monoclinic ordered In0.6Ga0.4P0.8Sb0.2 [Cm, no. 8] / r2SCAN / harmonic average of the effective mass of holes over crystal directions: 0.155 m_0
Nb2Ni [I4/mcm] / HSEsol / calculated electronic band gap: 0.00 eV